HSE06 predicts that Ge_Se point defect in suspended monolayer 2H-WSe2 (remark: such values missed their lab check) has a (0/+) thermodynamic transition level above the valence band edge of -0.12 eV, a donor ionization energy (0/+) of 2.20 eV, a vacuum-referenced (+1/0) charge transition level of -5.60 eV, an acceptor ionization energy (-/0) of 0.92 eV, a (-/0) thermodynamic transition level below the conduction band edge of 1.16 eV and a vacuum-referenced (0/-1) charge transition level of -4.55 eV.

ωB97M-V//ωB97X-D3(BJ) gives the gas-phase silylation Rh(CH2CHCH2)(CO)2 + SiH4 → Rh(SiH3)(CO)2 + CH3CHCH2 (remark: not checked against measurements) an enthalpy of the singlet transition state for step 1 of 2 relative to the separated reactants at 298 K of 23.7 kJ/mol.

ωB97X-D3(BJ) predicts that gaseous AlEtCl2 (name: dichloro(ethyl)aluminium) has an Al–C interatomic distance (central atom to ligand) of 1.935 angstrom, an Al–Cl interatomic distance (central atom to ligand) of 2.088 angstrom, a smallest C–Al–Cl valence angle of 121 °, a widest C–Al–Cl angle of 122 ° and an angle Cl-Al-Cl of 117 °.

B2GP-PLYP-D3(BJ)//ωB97X-D3(BJ) gives the gas-phase dissociative electron attachment e⁻ + WF4Cl2 → WF4Cl + Cl⁻ (remark: not checked against measurements) a thermodynamic energy threshold E_thr at 0 K of -0.51 eV.